transition-state theory on rev-vdW-DF2//r²SCAN+rVV10 (no better than guessing on published processes) run on bare Cu(111) vs. AlN(0001), surface Al atoms ¾ NH2-capped and ¼ NH3-capped, initial uptake of tetrakis(ethylmethylamido)hafnium with no inhibitor, gas-phase precursor at a pressure of 10 Pa (remark: this method missed its lab check on sticking probabilities; first steps on ideal surfaces, not a film's selectivity; this approach missed its lab check on selectivity; uptake on Cu(111) may be too high) finished: log10 of the uptake rate on Cu(111) over that on AlN (150 °C) = 11.5, log10 of the uptake rate on Cu(111) over that on AlN (250 °C) = 10.6, log10 of the uptake rate on Cu(111) over that on AlN (350 °C) = 9.1
binary-encounter-Bethe (BEB) theory on Hartree-Fock orbitals with an ωB97M-V threshold run on gaseous Mo(MeCp)2, name: bis(methylcyclopentadienyl)molybdenum (remark: not checked against measurements; Hartree-Fock's electronic state may differ from DFT's) finished: peak total electron-impact ionization cross section = 32.8 Å², electron energy at the peak of the ionization cross section = 72 eV
HSE06 run on wurtzite AlN (space group P63mc), K on Al's site, in its lowest form at each charge (remark: the spin is unsure; not checked against measurements) finished: transition level above valence band (0/-1) = 1.68 eV, pressure coefficient of the transition level's height above the valence band (0/-1) = 3 meV/GPa, pressure coefficient of the transition level's depth below the conduction band (0/-1) = 41 meV/GPa
optB88-vdW//r²SCAN+rVV10 run on amorphous Al2O3 with 7.2 OH per nm², GaCl3 adsorbed on a full inhibitor layer of (dimethylamino)trimethylsilane (bound by SiMe3(NMe2) + H* → SiC3H9* + C2H7N; 2.7 per nm²), 1.11 nm² cell (remark: not checked against measurements; one patch of a glass that a learned potential made; the slab has a lower form) finished: molecular adsorption energy (negative if bound) = -1.27 eV
binary-encounter-Bethe (BEB) theory on Hartree-Fock orbitals with an ωB97M-V threshold run on gaseous GeF4(PMe3), name: tetrafluoro(trimethylphosphine)germanium (remark: not checked against measurements) finished: total electron-impact ionization cross section at 12 eV = 0.177 Å², total electron-impact ionization cross section at 15 eV = 0.585 Å², total electron-impact ionization cross section at 20 eV = 3.03 Å², total electron-impact ionization cross section at 30 eV = 8.52 Å², total electron-impact ionization cross section at 50 eV = 14.1 Å², total electron-impact ionization cross section at 70 eV = 16.0 Å²
r²SCAN+rVV10 run on atomic F adsorbed on hydroxylated rutile SnO2(110), with 4.7 terminal OH and 4.7 bridging OH per nm², coverage 0.78 per nm², reacted: HF (with H from the surface, unbound) (remark: not checked against measurements; depends on the slab's thickness; other products may be lower) finished: reactive adsorption energy from the gas (negative if exothermic) = -1.30 eV
ωB97X-D3(BJ) run on gaseous Ge(SMe)4⁺, doublet, cation of: tetrakis(methanethiolato)germane finished: zero-point energy = 4.329 eV
ωB97M-V//r²SCAN+rVV10 run on β-Si3N4(0001) bearing 6.0 NH2 groups and 6.0 NH groups per nm², reaction N-H* + SiMe(NMe2)3 → N-SiMe(NMe2)2* + HNMe2 (first ligand exchange), surface cell area 1.50 nm² (remark: not checked against measurements) finished: adsorption energy before reaction (negative if bound) = -0.70 eV, reaction energy (from the separated reactants to the separated products) = -0.44 eV, reaction energy (from the separated reactants to the adsorbed products, before desorption) = -0.81 eV, desorption energy of the gaseous product = 0.37 eV
r²SCAN on r²SCAN+rVV10 geometries run on Sc in place of Ga paired with O in place of N at the 180° domain wall on (10-10) in wurtzite GaN, the zigzag inversion boundary IDB*, charge +1, defect at (0.333, 0.667, 0) and (0.333, 0.667, -0.5) of the non-polar parent's cell, one defect per 99 Å² of wall (remark: not checked against measurements; uncorrected for its images' field, which can attract the wall) finished: binding energy to the wall (positive if they attract) = -0.018 eV, size of its energy difference between the two domains = 0.300 eV
RPBE on r²SCAN+rVV10 geometries run on single Co adatom on suspended graphene with a 555-777 divacancy (3 pentagons, 3 heptagons) (remark: not checked against measurements) finished: barrier to pass through the sheet from where it lands = 2.27 eV
r²SCAN+rVV10 run on clean Cu(111), full inhibitor layer of pivalic acid (bound by tBuCOOH → C5H9O2* + ½ H2), surface cell area 1.48 nm², 3.4 molecules nm⁻² finished: mean length of the O-Cu bonds to the surface = 1.98 Å, mean Bader charge of a molecule's largest adsorbed fragment = -0.66 e, change in the cell's dipole moment from the uninhibited surface (positive if its positive end points outward) = 0.71 e Å
CCSD(T)//PBE0-D3(BJ) run on gas-phase reaction [GaH2(vinyl)]2 → 2 GaH2(vinyl) (remark: not checked against measurements) finished: dissociation enthalpy at 298 K = 91.7 kJ/mol
r²SCAN+rVV10//rev-vdW-DF2 run on CH3C(O)O* dissociation to CH2C(O)O* + H* at the (10-15) surface of ruthenium (remark: the same calculation in rev-vdW-DF2 missed its lab check) finished: activation barrier from the adsorbed reactant = 0.91 eV
rev-vdW-DF2//r²SCAN+rVV10 run on Ag(100) + 0.8 Br/nm² (adsorbed on the bare surface), surface unit cell of 1.33 nm² (remark: r2SCAN+rVV10 missed its lab check on level shifts) finished: work function = 4.74 eV, change in work function from the unmodified surface = 0.21 eV
HSE06 on r²SCAN geometries run on InGaZnO4 (amorphous, low density, 4.75 g/cm³), O atom (bonded to 2 In and 1 Ga at 1.88 to 2.12 Å), quenched structure 4, no defects (remark: such values missed their lab check; a learned potential made the glass) finished: quadrupole coupling C_Q of ¹⁷O = 5.13 MHz
scalar-relativistic LDA run on an isolated pair of neutral Na and S atoms, lowest electronic state found, relative to the separate atoms (remark: not checked against measurements) finished: interaction energy (1.5 Å apart) = 5.069 eV, interaction energy (1.6 Å apart) = 2.656 eV, interaction energy (1.8 Å apart) = -0.334 eV, interaction energy (2 Å apart) = -1.889 eV, interaction energy (2.2 Å apart) = -2.701 eV